First-principles data

r2SCAN predicts that HfTa14Nb (space group Cmmm) has a shear modulus of 59.9 GPa, a Young's modulus of 163 GPa, a Poisson ratio of 0.36, a density of 16 g/cm³, a hydrostatic bulk modulus of 193 GPa and a universal anisotropy index of 0.17.

r2SCAN+rVV10 gives triclinic C12H12CuN10O6 (space group P-1, No. 2) a shear modulus of 7.0 GPa, a Young's modulus of 18.5 GPa, a Poisson ratio of 0.31, a density of 1.89 g/cm³, a hydrostatic bulk modulus of 16.5 GPa and a universal anisotropy index of 1.4.

r2SCAN gives tetragonal SrPtGaAl2 (space group I4mm, No. 107) a shear modulus of 44.7 GPa, a Young's modulus of 114 GPa, a Poisson ratio of 0.27, a density of 6.64 g/cm³, a hydrostatic bulk modulus of 81.4 GPa and a universal anisotropy index of 0.23.

r2SCAN+rVV10 gives rhombohedral Y3Ag3HfTe8 (space group R-3m, No. 166) a shear modulus of 16.5 GPa, a Young's modulus of 44.4 GPa, a Poisson ratio of 0.34, a density of 6.58 g/cm³, a hydrostatic bulk modulus of 47.2 GPa and a universal anisotropy index of 1.3.

r2SCAN predicts that Ba3Sr3In2Ga (space group P-62m) has a shear modulus of 8.1 GPa, a Young's modulus of 21.3 GPa, a Poisson ratio of 0.32, a density of 4.28 g/cm³, a hydrostatic bulk modulus of 19.2 GPa and a universal anisotropy index of 0.90.

r2SCAN predicts that monoclinic NiGeSe (space group P21/c, No. 14) has a shear modulus of 61.9 GPa, a Young's modulus of 156 GPa, a Poisson ratio of 0.26, a density of 6.98 g/cm³, a hydrostatic bulk modulus of 109 GPa and a universal anisotropy index of 0.79.

r2SCAN gives double perovskite Ba2ScSbO6 a shear modulus of 101 GPa, a Young's modulus of 248 GPa, a Poisson ratio of 0.23, a density of 6.42 g/cm³, a hydrostatic bulk modulus of 154 GPa and a universal anisotropy index of 0.01. When Ba2ScSbO6 (tetragonal) is measured, the density is 6.54 g/cm³.

r2SCAN gives Pd3B (space group P6322) a shear modulus of 49.1 GPa, a Young's modulus of 135 GPa, a Poisson ratio of 0.38, a density of 10.3 g/cm³, a hydrostatic bulk modulus of 184 GPa and a universal anisotropy index of 0.10. Experimentally, Pd3B (Pnma) has a density of 10.925 g/cm³ (X-ray).